{"compound": "orthorhombic ordered Mg₀.₄Cd₀.₆Te", "space_group": "Imm2, #44", "system": "(100) slab, 6.9 Å film", "method": "PBEsol", "ionisation energy [eV]": 5.45}
{"compound": "rhombohedral lithium antimonate (LiSbO₃)", "space_group": "R-3c, #167", "system": "(11-20) slab, 7.8 Å film", "method": "HSE06", "average nearest-neighbor distance [Å]": 1.897, "z_max − z_min of the slab's atomic positions [Å]": 7.296, "minimum atomic pair distance r_min [Å]": 1.818}
{"compound": "tetragonal Y₂Au₂Pb", "space_group": "P4₂/mnm, #136", "system": "(100) slab, 7.9 Å film", "method": "HSE06", "density of states N(E) averaged over approximately EF ± 0.4 eV [states/eV per atom]": 0.507}
{"compound": "BaPtGa₃", "system": "(100)-oriented film, about 11 Å thick, with Al for the outermost Ga", "method": "r2SCAN", "density of states N(E) averaged over approximately EF ± 0.2 eV [states/eV per atom]": 0.589}
{"compound": "tetragonal Cs₄CaF₅", "space_group": "I4/m, #87", "method": "HSE06", "density of states N(E) averaged over approximately EF ± 0.4 eV [states/eV per atom]": 0.128}
{"compound": "L12 TiRh₃", "system": "substitutional iron impurity at the titanium site, 1 in 8", "method": "SOGGA", "remark": "doubtful: it includes the strain energy of another functional's geometry", "energy of substitution [eV]": 2.55}
{"compound": "tetragonal NiHfAs₂", "space_group": "P4/nmm, #129", "system": "(100) slab, 9.5 Å film", "method": "r2SCAN", "density of states N(E) averaged over approximately EF ± 0.2 eV [states/eV per atom]": 0.644}
{"compound": "monoclinic MgCdZnS₃", "space_group": "Cm, #8", "method": "LDA", "remark": "doubtful: it includes the strain energy of another functional's geometry", "enthalpy of formation [eV per atom]": -1.03}